When V_Ni^0 (site 2 of 2) in RuNi3Si8 [Fmmm] (cell size N_atoms = 24) is calculated with PBEsol, the density of states within about 0.4 eV of the Fermi level is 0.271 states/eV per atom.
When Ir_Te in β-TeO3 (substitution level 1/8) is calculated with r2SCAN, the net spin moment of the cell is 3.001 μB and the largest spin moment on one atom is 1.411 μB.
When Sc6ZnIn [P4/mmm] is calculated with GAM, the density of states within about 0.4 eV of the Fermi level is 1.404 states/eV per atom.
When V_Se^0 (next to 1 Ag and 3 Mo) in Mo6AgSe8 [R-3] (30-atom host supercell, chemical potentials taken from the elemental phases) is calculated with r2SCAN, the formation energy is 2.33 eV.